Calculated properties

silver cadmium indium sulfide (AgCd2InS4) [Cm]; G0W0 with spin-orbit coupling; computed bandgap energy: 1.30 eV
CdMgGe2P4 [I-4]; DFT-r2SCAN; computed bandgap energy: 1.76 eV